Computed values

zircon-type hafnium(IV) silicate, bromine interstitial migration, path: the lowest for long-range travel along one line, charge +1; PBEsol (remark: a rival form or path lies close; not checked against measurements); lowest eigenvalue of the saddle-point elastic dipole tensor relative to the orientation-averaged ground state (positive for lattice expansion) -6.3 eV; ΔP2 (ΔP1 ≤ ΔP2 ≤ ΔP3), principal values of the saddle-point elastic dipole minus the orientation-averaged ground-state dipole, positive = expansive 0.0 eV; largest principal value of the saddle-point elastic dipole tensor relative to the orientationally averaged ground-state dipole tensor (positive for lattice expansion) 18.2 eV